First-principles data

LAK on r²SCAN geometries gives an O atom (bonded to 1 In and 2 Zn at 1.88 to 2.01 Å) in amorphous InGaZnO4 of low density (4.75 g/cm³) (defect-free, quenched sample 2) (remark: such values missed their lab check; a learned potential made the glass) a ¹⁷O quadrupolar coupling constant C_Q of 4.60 MHz.